[r2SCAN] Lu2Ge2O7 [P-1]: electron effective mass in a direction tilted 8 degrees from the perpendicular to the ab plane = 0.38 m₀, m_e* at 23° from [1−10] = 0.40 m₀, m_e* at 21° from [110] = 0.43 m₀